Calculated properties

compound; space group; case; functional; nearest-neighbour distance of Na in the bulk, charge state -1 [angstrom]; q_Löwdin(Na), bulk, defect charge -1 [e]
hexagonal ZnO; P6_3mc; Na substituting for Zn at an a-type threading edge dislocation (TED), Burgers vector 1/3⟨11-20⟩, line along [0001], glide plane (1-100), core structure: 8 ring, one defect per 10.4 Å of line; DFT-r2SCAN; 2.19; 0.68